Simulation summary

Calculations on monoclinic Sc₄ZnSe₂S (P2/m) with DFT (r2SCAN) yield a formation energy of -1.50 eV/atom.
With r2SCAN+rVV10, we obtain for monoclinic UO₂Br₂·3H₂O (P2₁/c) a formation energy of -1.55 eV/atom. As measured, UO2Br2(H2O)3 (phase not stated) has a formation enthalpy of -2058 kJ/mol, or -1.5236 eV/atom (298.15 K, solution calorimetry).
Calculations on Fe3Co5 (Imm2) with DFT (r2SCAN) yield a formation energy of -0.13 eV/atom.
Calculations on triclinic Ta₂Te₄O₁₃ (P1̄) with DFT (r2SCAN) yield a formation energy of -1.82 eV/atom.
With DFT (r2SCAN), we obtain for orthorhombic RhPdO₄ (Fdd2) a formation energy of -0.69 eV/atom.
With r2SCAN+rVV10, we obtain for orthorhombic PdRb₂I₃F (Amm2) a formation energy of -1.39 eV/atom.
Calculations on monoclinic BiSn₂La₆Te₃ (C2/m) with r2SCAN+rVV10 yield a formation energy of -1.49 eV/atom.
Calculations on orthorhombic Ni₂MgLa₂ (Immm) with DFT (r2SCAN) yield a formation energy of -0.20 eV/atom.
With DFT (r2SCAN), we obtain for orthorhombic AuIrTi (Cmcm) a formation energy of -0.59 eV/atom.
With DFT (r2SCAN), we obtain for cubic GaTaMn₂ (Fm3̄m) a formation energy of -0.15 eV/atom.
With r2SCAN+U, we obtain for rhombohedral Fe₂BiYO₆ (R3) a formation energy of -2.17 eV/atom.
With DFT (r2SCAN), we obtain for Ti3V3Pd2 (R32) a formation energy of -0.27 eV/atom.
Calculations on rhombohedral Bi₂Se₃ (bismuth selenide) (R3̄c) with r2SCAN+rVV10 yield a formation energy of -0.36 eV/atom. Measurements on Bi2Se3 (R-3m) find a formation enthalpy of -139.95 kJ/mol.
Calculations on trigonal NpGaCaCl₆ (P3̄1c) with r2SCAN+rVV10 yield a formation energy of -2.15 eV/atom.
With DFT (r2SCAN), we obtain for hexagonal Zn₇Mg₁₂Ba₂ (P6̄) a formation energy of -0.11 eV/atom.
With DFT (r2SCAN), we obtain for monoclinic Pt₂Sc₂Si (C2/c) a formation energy of -1.20 eV/atom.
Calculations on monoclinic CdCaNa₂F₆ (P2₁/c) with DFT (r2SCAN) yield a formation energy of -3.15 eV/atom.
With DFT (r2SCAN), we obtain for cubic TaTi₃N₄ (Pm3̄m) a formation energy of -1.73 eV/atom.
Calculations on monoclinic GaPO₄ (gallium phosphate) (P2₁) with DFT (r2SCAN) yield a formation energy of -2.29 eV/atom. Measurements on GaPO4 (trigonal, P3121) find a formation enthalpy of -1413 kJ/mol, or -2.441 eV/atom.
Calculations on monoclinic CuAgS₆ (C2/m) with r2SCAN+rVV10 yield a formation energy of -0.02 eV/atom.
With r2SCAN+rVV10, we obtain for monoclinic HfAcCsS₄ (P2₁/m) a formation energy of -1.99 eV/atom.
With DFT (r2SCAN), we obtain for tetragonal In₇Ba₂Si (P4̄m2) a formation energy of -0.42 eV/atom.
With DFT (r2SCAN), we obtain for orthorhombic AuAgY₃ (Cmcm) a formation energy of -0.49 eV/atom.
Calculations on CuAg8Zn2 (C2/m) with DFT (r2SCAN) yield a formation energy of 0.02 eV/atom.
Calculations on tetragonal RuMnSrGe₂ (I4̄m2) with DFT (r2SCAN) yield a formation energy of -0.50 eV/atom.
Calculations on rhombohedral MoVCr₂O₆ (R3) with r2SCAN+U yield a formation energy of -2.28 eV/atom.
With r2SCAN+U, we obtain for monoclinic CrLiPO₄ (P2₁/m) a formation energy of -2.41 eV/atom.
With DFT (r2SCAN), we obtain for Ca2MgAu7 (P-4m2) a formation energy of -0.56 eV/atom.
Calculations on trigonal Na₈K₃Cs (P3m1) with DFT (r2SCAN) yield a formation energy of 0.00 eV/atom.
With DFT (r2SCAN), we obtain for CuTh2(PO4)3 (C2/c) a formation energy of -2.92 eV/atom.
With DFT (r2SCAN), we obtain for cubic Y₃DyN₄ (Pm3̄m) a formation energy of -1.97 eV/atom.
Calculations on orthorhombic AgAu₂Sb (Pmmm) with DFT (r2SCAN) yield a formation energy of 0.00 eV/atom.